Calculated properties

the gas-phase dissociative ionization e⁻ + SiI → Si + I⁺ + 2 e⁻ by B2GP-PLYP-D3(BJ)//ωB97X-D3(BJ) (remark: not checked against measurements) => thermochemical threshold energy at 0 K 13.29 eV
gas-phase dissociative electron attachment e⁻ + GeMe3(dmae) → GeMe3⁻ + dmae, dmae: 2-dimethylaminoethoxo by r²SCAN-D4//ωB97X-D3(BJ) (remark: not checked against measurements) => thermochemical threshold energy at 0 K 2.42 eV
gas-phase dissociative electron attachment e⁻ + RuMe(CO) → RuMe⁻ + CO by ωB97M-V//ωB97X-D3(BJ) (remark: not checked against measurements; spin-contaminated) => thermochemical threshold energy at 0 K 1.15 eV
gas-phase dissociative electron attachment e⁻ + AlH(nPr) → Al(nPr) + H⁻ by CCSD(T)//ωB97X-D3(BJ) (remark: not checked against measurements) => thermochemical threshold energy at 0 K 1.26 eV
the gas-phase dissociative ionization e⁻ + HfCl4(AsH3) → HfCl4⁺ + AsH3 + 2 e⁻ by PBE0-D3(BJ)//ωB97X-D3(BJ) (remark: not checked against measurements) => thermochemical threshold energy at 0 K 11.56 eV
dissociative ionization of gaseous PtH by electron impact to form Pt⁺ + H + 2 e⁻ by ωB97M-V//ωB97X-D3(BJ) (remark: not checked against measurements) => thermochemical threshold energy at 0 K 12.09 eV
dissociative attachment process e + MoO(NH2) → O + Mo(NH2)⁻ in the gas phase by PBE0-D3(BJ)//ωB97X-D3(BJ) (remark: not checked against measurements) => thermochemical threshold energy at 0 K 5.92 eV
gas-phase ion-pair dissociation e⁻ + CoF(CO)3 → Co(CO)3⁺ + F⁻ + e⁻ by ωB97M-V//ωB97X-D3(BJ) (remark: not checked against measurements; a ground state's spin is unsure) => thermochemical threshold energy at 0 K 7.87 eV
the gas-phase dissociative ionization e⁻ + BH(NH2) → BH + NH2⁺ + 2 e⁻ by PBE0-D3(BJ)//ωB97X-D3(BJ) (remark: not checked against measurements) => thermochemical threshold energy at 0 K 16.43 eV
gas-phase ion-pair formation e⁻ + Hf(NHMe)(OMe)3 → Hf(NHMe)(OMe)2⁺ + OCH3⁻ + e⁻ by r²SCAN-D4//ωB97X-D3(BJ) (remark: not checked against measurements) => thermochemical threshold energy at 0 K 9.26 eV
gas-phase DEA pathway of B(SH)2 with B(SH)⁻ as the ionic fragment and SH as the neutral fragment by ωB97M-V//ωB97X-D3(BJ) (remark: not checked against measurements) => thermochemical threshold energy at 0 K 2.97 eV
the gas-phase dissociative electron attachment e⁻ + nacnac → CH3NC(CH3)CHC(CH3)NCH2⁻ + H, parent molecule: the neutral radical of the N,N'-dimethyl-2,4-pentanediiminato ligand by r²SCAN-D4//ωB97X-D3(BJ) (remark: not checked against measurements) => thermochemical threshold energy at 0 K 1.49 eV
dissociative (e,2e) reaction of gas-phase CoBr(CO)2 leading to neutral Co(CO)2 and the Br⁺ ion by B2GP-PLYP-D3(BJ)//ωB97X-D3(BJ) (remark: not checked against measurements; the double hybrid and the other functionals disagree; spin-contaminated) => thermochemical threshold energy at 0 K 14.14 eV
gas-phase dissociative ionization e⁻ + GeCl2(NEt2) → GeCl(NEt2) + Cl⁺ + 2 e⁻ by B2GP-PLYP-D3(BJ)//ωB97X-D3(BJ) (remark: not checked against measurements) => thermochemical threshold energy at 0 K 14.84 eV
gas-phase dissociative ionization e⁻ + Se(vinyl)2 → Se(vinyl)⁺ (rearranged) + C2H3 + 2 e⁻ by CCSD(T)//ωB97X-D3(BJ) (remark: not checked against measurements; a ground state's spin is unsure) => thermochemical threshold energy at 0 K 11.48 eV
gas-phase DEA pathway of BH2(OH) with BH2⁻ as the ionic fragment and OH as the neutral fragment by CCSD(T)//ωB97X-D3(BJ) (remark: not checked against measurements; a ground state's spin is unsure) => thermochemical threshold energy at 0 K 6.21 eV
gas-phase dissociative electron attachment e⁻ + InH3(OMe2) → InH2(OMe2)⁻ (as loosely held pieces) + H by PBE0-D3(BJ)//ωB97X-D3(BJ) (remark: not checked against measurements) => thermochemical threshold energy at 0 K 1.90 eV
gas-phase ion-pair formation e⁻ + SnCl2(PMe3) → SnCl(PMe3)⁺ + Cl⁻ + e⁻ by PBE0-D3(BJ)//ωB97X-D3(BJ) (remark: not checked against measurements) => thermochemical threshold energy at 0 K 6.37 eV
electron-induced cleavage of a free FeH(CO)2 molecule into neutral FeH(CO), the CO⁺ fragment ion and 2 outgoing electrons by B2GP-PLYP-D3(BJ)//ωB97X-D3(BJ) (remark: not checked against measurements; a ground state's spin is unsure; spin-contaminated) => thermochemical threshold energy at 0 K 14.39 eV
gas-phase dissociative ionization e⁻ + ZnMe2(PH3) → ZnMe2 + PH3⁺ + 2 e⁻ by PBE0-D3(BJ)//ωB97X-D3(BJ) (remark: not checked against measurements) => thermochemical threshold energy at 0 K 9.81 eV
the gas-phase dissociative electron attachment e⁻ + GeH2I2 → GeHI2 + H⁻ by r²SCAN-D4//ωB97X-D3(BJ) (remark: not checked against measurements) => thermochemical threshold energy at 0 K 2.38 eV
the gas-phase dissociative electron attachment e⁻ + MnF → Mn + F⁻ by PBE0-D3(BJ)//ωB97X-D3(BJ) (remark: not checked against measurements) => thermochemical threshold energy at 0 K 1.52 eV
the gas-phase ion-pair formation e⁻ + SnH2(NMe2)2 → SnH2(NMe2)⁺ + NMe2⁻ + e⁻ by ωB97M-V//ωB97X-D3(BJ) (remark: not checked against measurements) => thermochemical threshold energy at 0 K 8.64 eV
gas-phase dissociative ionization e⁻ + hfac → CF3CCHC(O)CF3⁺ (rearranged) + O + 2 e⁻, parent molecule: the neutral radical of the hexafluoroacetylacetonato ligand by B2GP-PLYP-D3(BJ)//ωB97X-D3(BJ) (remark: not checked against measurements) => thermochemical threshold energy at 0 K 13.58 eV
ion-pair production in the gas phase (e + Mg(NCO)2 → Mg(NCO)⁺ + NCO⁻ + e) by ωB97M-V//ωB97X-D3(BJ) (remark: not checked against measurements) => thermochemical threshold energy at 0 K 8.98 eV
gas-phase ion-pair formation e⁻ + GeMe2(OMe)2 → GeMe2(OMe)⁺ + OCH3⁻ + e⁻ by B2GP-PLYP-D3(BJ)//ωB97X-D3(BJ) (remark: not checked against measurements) => thermochemical threshold energy at 0 K 8.86 eV
gas-phase dissociative electron attachment e⁻ + Cu(OtBu) → Cu + OtBu⁻ by PBE0-D3(BJ)//ωB97X-D3(BJ) (remark: not checked against measurements) => thermochemical threshold energy at 0 K 0.76 eV
Cl⁻ production by DEA to gas-phase GeClBr with GeBr as the neutral fragment by PBE0-D3(BJ)//ωB97X-D3(BJ) (remark: not checked against measurements) => thermochemical threshold energy at 0 K 0.50 eV
dissociative attachment process e + TaCl2Br3 → Br + TaCl2Br2⁻ in the gas phase by PBE0-D3(BJ)//ωB97X-D3(BJ) (remark: not checked against measurements) => thermochemical threshold energy at 0 K 0.99 eV
Cl-atom loss on electron ionization of gaseous BCl(NH3) (products: B(NH3)⁺ + Cl + 2 e⁻) by CCSD(T)//ωB97X-D3(BJ) (remark: not checked against measurements) => thermochemical threshold energy at 0 K 10.68 eV
dissociative electron attachment to gas-phase MoF5(OH) forming OH⁻ and MoF5 by ωB97M-V//ωB97X-D3(BJ) (remark: not checked against measurements) => thermochemical threshold energy at 0 K 0.94 eV
the gas-phase dissociative ionization e⁻ + AlMeI2 → AlMeI + I⁺ + 2 e⁻ by PBE0-D3(BJ)//ωB97X-D3(BJ) (remark: not checked against measurements) => thermochemical threshold energy at 0 K 13.85 eV